{"compound": "trigonal Sn2S2SeTe", "space_group": "P3m1, no. 156", "system": "+0.75% (0001) biaxial strain", "method": "PBE+D3(BJ)", "DOS near EF (about ±0.2 eV) [states/eV per atom]": 0.239, "total energy per atom referenced to zero strain [meV/atom]": 0.823, "mean in-plane stress σ∥ (positive = tensile) [GPa]": 0.795}
{"compound": "rock-salt HfN", "space_group": "Fm-3m", "method": "DFT-LDA", "DOS near EF (about ±0.2 eV) [states/eV per atom]": 0.295, "average Fermi velocity [10⁵ m/s]": 11.17}
{"compound": "NiAs-type molybdenum mononitride", "method": "GGA-PBE", "remark": "doubtful", "average Fermi velocity [10⁵ m/s]": 3.518}
{"compound": "MgZnTe2", "space_group": "Cm", "method": "GGA-PBEsol", "volume [Å3/atom]": 30.5}